Simulation summary

the reaction CH3CC* → CH2CC* + H* on Al/Cu-terminated η2-CuAl(001) (axes b < c < a); RPBE//rev-vdW-DF2 (remark: not checked against measurements); reaction energy for separately adsorbed reactants and products 0.42 eV
gaseous Mo(dmae)2, name: bis(2-dimethylaminoethoxo)molybdenum; binary-encounter-Bethe (BEB) theory on G0W0 levels//ωB97X-D3(BJ) (remark: not checked against measurements; a ground state's spin is unsure); total ionization cross section at an incident electron energy of 8 eV 0.960 Å²; total ionization cross section at an incident electron energy of 10 eV 2.55 Å²; total ionization cross section at an incident electron energy of 12 eV 4.69 Å²; total ionization cross section at an incident electron energy of 15 eV 8.74 Å²; total ionization cross section at an incident electron energy of 20 eV 17.0 Å²; total ionization cross section at an incident electron energy of 30 eV 28.9 Å²
Zn6 cluster adsorbed on monolayer MoS₂, lowest-energy flat-lying configuration; r2SCAN+rVV10; closest Zn···Zn contact within the cluster 2.54 Å; closest contact with a surface S atom 2.89 Å; sum of the Bader charges of the cluster atoms 0.70 e; sum of the Hirshfeld spin moments of the cluster atoms 0.0 Bohr magnetons; metal–support adhesion energy of the whole cluster, with the free cluster held in its adsorbed shape (positive if bound) 2.05 eV
interstitial H in amorphous In-Zn oxide (In:Zn = 2:1), 168-atom sample no. 8; HSE06 (relaxed in HSE06) + transition-state theory with r2SCAN prefactors (remark: a learned potential made the glass; the activation energy is too high, to judge by measurements; corrected for the glass's own relaxation); log10 of the Arrhenius prefactor of the diffusivity in cm²/s for charge +1 between 100 and 400 °C -0.8
HfO₂ (amorphous, 6.7 surface OH per nm²), O atom (bonded to N) of intact adsorbed Co(CO)3(NO), areal coverage of 0.84 per square nanometer; r2SCAN+rVV10 (remark: one small patch, and a learned potential made the glass); oxygen–nitrogen bond length 1.14 Å; vertical position with respect to the top non-H surface atom prior to adsorption -0.2 Å
adlayer of NH on Al/Cu-terminated θ-CuAl₂(101), 1.41 nm² surface supercell; r2SCAN+rVV10//rev-vdW-DF2 (remark: not checked against measurements; the surface itself rearranges); adlayer formation energy per adsorbate at 10.7/nm², with gaseous NH₃ and H₂ as reference states -0.85 eV; adlayer formation energy per adsorbate at 12.8/nm², with gaseous NH₃ and H₂ as reference states -0.83 eV
N1 V2 (P3̄1m), Ir substitutional on N (Ir_N), most favorable crystallographically distinct site; RPBE on r2SCAN geometries (remark: not checked against measurements); dissolution energy of Ir with bulk Ir and N₂ as reference states 5.51 eV
OH-terminated m-ZrO₂(001) (7.5 bridging OH nm⁻²), N atom (in C8H26HfN4; bonded to 2 C and Hf; one of 2 alike) of reacted Hf(NMe2)4 (turned into C8H26HfN4 (with H2 from the slab, on O)), areal coverage of 0.93 per square nanometer; r2SCAN ΔSCF on r2SCAN+rVV10 geometries (remark: its lab check passed, but had no case like this; other products may be lower); N 1s core-level binding energy (CLBE, from the surface's pre-adsorption vacuum level, aligned to one measured peak) 402.65 eV
Mo(C₆H₆)₂* → Mo(C₆H₆)* + C₆H₆* on CO/Mo(110) (CO precoverage = 9.1 nm⁻²), 1.75 nm² surface supercell; optB88-vdW//rev-vdW-DF2 (remark: the same calculation in rev-vdW-DF2 missed its lab check on clean surfaces' barriers; the program warned about an electronic state; the barrier may be too high, as the path starts above the reactants' lowest state; the path may rise further; only an estimate, as no saddle converged); activation energy from the adsorbed reactant 0.94 eV
amorphous In-Ga-Zn oxide (In:Ga:Zn = 3:2:1), O atom (of those within 4 Å) whose 1s level changes most at an O vacancy (charge 0); HSE06 ΔSCF on r2SCAN geometries (remark: not checked against measurements; a learned potential made the glass; some sites may ionize in a larger cell; some sites aren't minima in HSE06; some sites include a lasting rearrangement of the glass); O 1s BE shift vs. the defect-free film's O mean (average of 32 sites) -0.09 eV; lowest O 1s core-level shift among 32 sites, relative to the mean O 1s binding energy of the defect-free film -1.30 eV; ΔBE(O 1s) relative to the O mean in the defect-free film (max of 32 sites) 0.85 eV; O 1s XPS BE shift variability between sites (1 SD, n = 32) 0.44 eV; ΔBE(O 1s) vs. the defect-free film's O mean, avg. of the 7 sites bonded to 2 In + 1 Ga -0.06 eV; O 1s BE shift vs. the defect-free film's O mean (average of the 3 sites with 3 In as bonded neighbors) -0.31 eV
oxidative attack of H₂O₂ on the Ge–Si bond of the Ge(SiH₃)₂(OH)–SiH₃ cluster model of SiGe in water, multistep oxidation in 1 M etchant with 3 extra explicit solvent waters; r2SCAN-D4/SMD//B3LYP-D4 (remark: this method missed its lab check; the change with temperature is unreliable; ωB97M-V's barriers for Ge and SiGe are far above those from measured etch rates); log10 of the Eyring rate constant per bond (s⁻¹) at 80 °C and 1 M etchant 1.5
the reaction Si2Cl6* → SiCl2SiCl3* + Cl* on Si-terminated CoSi2(111) precovered with 3.4 acac per nm², 1.49 nm² cell, acac: acetylacetonate; rev-vdW-DF2 (remark: the layer has a lower arrangement that the search missed; counts from the reactant's rearranged layer; the top may be too high, as its layer is in a higher form than the reactant's; the barrier may be too low, as DFT didn't follow the whole path); silicon-chlorine distance in the activated complex (bond being broken) 2.43 Å; rigid-slab imaginary frequency at the first-order saddle point, given as a positive number 154 cm-1; q_Bader(ads) at the TS -0.77 e; E_ZPE(TS) − E_ZPE(IS) -0.05 eV
Ru(0001)-p(2×2)-O (θ = 1/4, hcp sites), C atom (bonded to 2 H and 2 F) of intact adsorbed CH2F2, areal coverage of 0.99 per square nanometer; r2SCAN on r2SCAN+rVV10 geometries; ground-state QTAIM charge of C 1.08 e; Bader atomic charge q(C) in the core-hole final state, hole charge counted 0.09 e; core-hole-induced increase in the adsorbate's Bader electron count (overestimates CT) 0.44
MgZnO2 (Pmc21) with Sn on 6.25% of the Mg sites (1.3×10²¹ cm⁻³), ordered alloy, periodic array of neutral dopants, at the undoped r2SCAN lattice, no spin-orbit coupling; r2SCAN (remark: not checked against measurements); theoretical mean position of the second-lowest impurity band in the band gap with respect to the valence band top 1.50 eV; theoretical bottom of the second impurity band from the bottom of the gap, referenced to the valence band maximum 1.28 eV; theoretical top of the second-lowest impurity-state band lying in the gap relative to the valence band maximum 1.54 eV; fractional occupancy of the second-lowest impurity band within the band gap 100 %; Sn character of the second-lowest impurity band in the band gap 29 %; share of the second-lowest impurity band in the gap residing on Sn's neighboring atoms 52 %
β-Ga2O3 (C2/m), C on O's site next to interstitial H, on the O site with 3 Ga neighbours at a mean 1.91 Å, net spin 1 μB at charge 0 and 0 μB at charge -1; HSE06 + one-dimensional multiphonon theory (remark: one charge is never the lowest (negative U); other routes probably dominate; depends on where the coupling is taken; such values missed their lab check badly, and real capture can be far faster); direct multiphonon-emission cross section for conduction-band electron capture at room temperature, q = 0 2e-19 cm²; direct multiphonon-emission cross section for conduction-band electron capture at 150 K, q = 0 1.8e-19 cm²; direct multiphonon-emission cross section for conduction-band electron capture at 450 K, q = 0 2.5e-19 cm²; electron capture coefficient C_n at room temperature by direct multiphonon capture, initial charge state 0 4.6e-12 cm³/s; E_a of the electron capture cross section around 300 K, defect initially in charge state 0 0.01 eV
amorphous In-Zn oxide (In:Zn = 1:2), O atom (bonded to 1 In and 3 Zn; 3.02 Å from the defect) at an O vacancy holding two H (charge +2; as one H on metal and a hydroxyl; the missing O was bonded to 2 In and 2 Zn; nearest metals Zn at 1.9 Å, In at 2.4 Å, Zn at 2.7 Å, In at 2.7 Å and Zn at 3.1 Å); r2SCAN (remark: such values missed their lab check; a learned potential made the glass); electric quadrupole coupling constant C_Q of the O-17 nucleus 2.27 MHz; quadrupolar asymmetry parameter η_Q 0.71